Formula & Symmetry & Case & Method & Remark & Result \\
\hline
intermetallic Nb$_5$Mo$_4$Al & #123 & - & MS-B86bl & doubtful: it includes the strain energy of another functional's geometry & enthalpy of formation -0.15 eV atom⁻¹ \\
LiAlP$_2$S$_6$ & - & Se$_{\mathrm{P}}$ in a sheet, sublattice concentration 1/8 & DFT (PBEsol) & - & substitutional energy 3.08 eV \\
InGa$_7$P$_5$As$_3$ & #8 & neutral V$_{\mathrm{P}}$ (site 5 of 5), 32-atom supercell, referenced to the pure elements & DFT (PBEsol) & - & energy of formation 3.03 eV \\
intermetallic Sc$_4$Ag$_2$CuAl (11$\bar{2}$0) surface & #166 & 4.7 Å thick film & HISS & - & calculated electronic band gap 0.00 eV \\
Zr8C5N3 & R-3m & P substituting for C (site 1 of 3), 20% P & HSE06 hybrid DFT & - & electronic density of states near the Fermi level (within about 0.4 eV) 0.219 states/eV per atom \\
MgLuAlO$_4$ (magnesium lutetium aluminum oxide) & #160 & (11$\bar{2}$0)-oriented surface, 5.0 Å thick film & SevenNet-l3i5 (machine-learned potential) & - & surface energy per unit area 1.27 J m-2 \\
intermetallic Fe$_5$Pt (11$\bar{2}$0) surface & #166 & 7.7 Å thick film & r2SCAN meta-GGA & not the ground state & magnetic moment per atom 2.56 μ_B/atom \\
Rb$_2$VSe$_5$ (rubidium vanadium selenide) & #5 & (001)-oriented surface, 9.8 Å thick film & r2SCAN+rVV10 & not the ground state & electron affinity (EA) 4.02 eV \\